At the DFT-LDA level, a one-monolayer-thick SnS nanosheet adopting the SnS structure type (at +2% strain along the armchair axis with the other axis held, in a form with the polar displacement turned along the zigzag axis, on the polar form's lattice) (remark: not checked against measurements) shows an energy difference ΔE relative to the polar phase of 7.46 meV per 4-atom cell. At the r²SCAN level, a two-dimensional SnSe monolayer with the SnS-type lattice (at +4% biaxial strain, in a form with the cell's two metals shifted opposite ways, on the polar form's lattice) (remark: not checked against measurements) shows an energy difference ΔE relative to the polar phase of 102.79 meV per 4-atom cell. According to r2SCAN+rVV10, a two-dimensional GeSe monolayer with the SnS-type lattice (in a form with no polar shift, on its own relaxed lattice) (remark: not checked against measurements; the gap closes away from the polar form, so it's sensitive to the k-mesh) has an energy difference ΔE relative to the polar phase of 137.01 meV per 4-atom cell. According to r²SCAN, a two-dimensional GeS monolayer with the SnS-type lattice (+4% biaxial strain, nonpolar reference structure in the polar cell) (remark: not checked against measurements) has an energy difference ΔE relative to the polar phase of 1160.07 meV per 4-atom cell. At the r²SCAN level, a two-dimensional SnTe monolayer with the SnS-type lattice (at +4% biaxial strain, in a form with the cell's two metals shifted opposite ways, on the polar form's lattice) (remark: not checked against measurements) shows an energy difference ΔE relative to the polar phase of 86.44 meV per 4-atom cell.